Calculated properties

Within MACE-MPA-0 (machine-learned potential), Mo3Au (Fm-3m, No. 225) (remark: doubtful: the cell and its end members may not have kept one structure) is found to have an energy of mixing from Mo and Au in the Im-3m structure of 414.5 meV/atom.

Within LDA, MoAu3 (Fm-3m, No. 225) (remark: not the ground state; doubtful: the cell and its end members may not have kept one structure) is found to have an energy of mixing from Mo and Au in the Im-3m structure of 329.9 meV/atom.